crystal, symmetry, theory, remark, result
CrIr₃, P2/m, r²SCAN, not the ground state, average distance from the Cr site to its 12 nearest neighbors 2.699 Å
RbCsZn₂P₂, P3̄m1, r²SCAN, -, minimum optical phonon frequency ω_min at the Γ point (imaginary modes negative) 47.85 cm⁻¹
VGaRu2, P4/mmm, r²SCAN, without LO-TO splitting, maximum zone-center phonon frequency (no LO-TO splitting) 272 cm⁻¹
K3PSe3S, Cm, PBEsol+SOC, -, direction-averaged hole mass mh (harmonic mean) 2.464 m₀
Ag₂CaSnCl₆, R3, GGA-PBEsol, -, me* 1.71 m₀
La₄CdNiO₄, Cmmm, LDA, -, E_f -2.5 eV per atom
Nb5Fe, P4/mmm, MACE-MPA-0 (machine-learned potential), -, atomic volume 17 Å3/atom
Zn₅AuCu₂, I4/mmm, MACE-MPA-0 (machine-learned potential), -, Voigt–Reuss–Hill shear modulus 32.50 GPa; isotropic Young's modulus in the Voigt–Reuss–Hill (VRH) scheme 88.02 GPa; C11 153.5 GPa; C12 61.10 GPa; C13 88.70 GPa; C33 122.5 GPa